DFT results

When a surface Hf atom (bonded to 6 O, and to N of the adsorbate; 0.9 Å below the adsorbate-free surface's top heavy atom; one of 3 alike) beside the adsorbed product of the step Zr(NMe2)4 → Zr(NMe2)3* + NMe2* on bare, unpassivated (-111) surface of the monoclinic polymorph of HfO2 (surface concentration Γ = 0.76 nm⁻²) is calculated with PBEsol ΔSCF on r2SCAN+rVV10 geometries (remark: its lab check passed, but had no case like this; its calibration, in a metal, may not carry over; the product may have lower forms; less sure for a transition metal in a compound), the Hf 4f7/2 core-level binding energy (CLBE, from the surface's pre-adsorption vacuum level, aligned to one measured peak) is 21.20 eV.